DFT results

DFT-r2SCAN predicts that CrB-type calcium monosilicide (uniaxial strain ε = -3% along [100]) has a first-shell Si bond distance (max.) of 2.446 Å and an average transverse strain of 0.695 %.
DFT-PBEsol gives MgYCu2 in P63/mmc (remark: without LO-TO splitting) a maximum zone-center phonon frequency (no LO-TO splitting) of 271 cm^-1.
WC gives Hf2Pb in I4/mcm, No. 140 a N(E) within ~0.4 eV of EF of 0.483 states/eV per atom.
SevenNet-l3i5 (machine-learned potential) gives MgZr3 in Pmmn, No. 59 a heat of formation of 0.0 eV atom⁻¹.
SCAN0 gives cinnabar (HgS) in P3221 (-1.6% biaxial strain in the (11-20) plane) a theoretical direct band gap of 3.100 eV. In the lab, unstrained HgS (hexagonal, P3121) shows a band gap of 2.0 eV (300 K).
mBEEF predicts that SmAs2O4Br in P4/mmm has a N(E) within ~0.2 eV of EF of 0.535 states/eV per atom, an electron spin polarization in an energy window around EF of 99.33 % and a largest local spin magnetic moment μ_spin of 5.040 μB.
r²SCAN+rVV10 gives In4O8Sn in C2/m, No. 12 (uniaxial strain ε = -2.4% along [001]) an atomic volume of 14 Å³ per atom.
PET-OMat-S (machine-learned potential) predicts that Pt3Zn in P-6m2, No. 187 has a heat of formation of -0.3 eV atom⁻¹.
r²SCAN+D4 gives NaSe (disodium diselenide) in P-62m, No. 189 a N(E) within ~0.4 eV of EF of 0.360 states/eV per atom.
HISS predicts that Ba3O4Sn in I4/mmm, No. 139 has an atomic volume of 19 Å³ per atom.
DFT-r2SCAN predicts that KLa2NbO6 in C2/m, No. 12 (biaxially strained by -2% in the (001) plane) has an atomic volume of 15 Å³ per atom.
DFT (LDA) predicts that Al2CuRu in Fm-3m, No. 225 has a theoretical VBM–CBM gap of 0.0 eV.